Crystal, Symmetry, System, lab value, Theory, Remark, Result
cubic MgZr₃O, #221, "N atom occupying an O lattice site, 1 out of 8", -, AM05, doubtful: it includes the strain energy of another functional's geometry, substitution energy 0.99 eV
orthorhombic silver thiophosphate, #31, "C atom occupying a P lattice site, 1 out of 4", -, HSE, doubtful: it includes the strain energy of another functional's geometry, substitution energy 3.87 eV
monoclinic YScTa₂Ir₄P₄, #6, -, -, TPSS, doubtful: it includes the strain energy of another functional's geometry, formation energy from the elements -0.65 eV per atom
cubic tin, #205, "(110)-oriented surface, d_slab = 4.2 Å", Sn (I41/amd): work function 4.3 eV (clean surface), GGA-PBEsol, "doubtful: the cells may differ in a second way, such as a distortion that only some of them made, so their differences needn't come from the stated change", WF 4.57 eV
A15 V3Pd, Pm-3n, "Zn substituting for V, 4.17% Zn", -, MVS, -, density of states within about 0.4 eV of the Fermi energy 1.141 states/eV per atom
tetragonal Zn₂GeTe₄, #121, "(101)-oriented surface, d_slab = 21.3 Å", -, GGA-PBEsol, -, surface energy γ 0.30 J m-2
orthorhombic CaPdCd, #62, "(001)-oriented surface, d_slab = 8.4 Å", -, HSE, doubtful: it includes the strain energy of another functional's geometry, surface energy γ 0.90 J m-2
V4Ni2P3, -, "(010) film, about 10 Å thick ({10-10} on the underlying hexagonal axes)", -, GGA-PBEsol, -, unit-cell edge length a 3.342 Å; b 5.989 Å; mean NN distance 2.287 Å; distance between the outermost atomic planes 8.997 Å